DFT results

We ran LDA (VWN) on Ca2La4Sn2CN (space group I4/mmm) (remark: doubtful: it includes the strain energy of another functional's geometry) and found that its mixing enthalpy with respect to P4/mmm CaLa2SnN and P4/mmm CaLa2SnC is -4.476 meV atom⁻¹.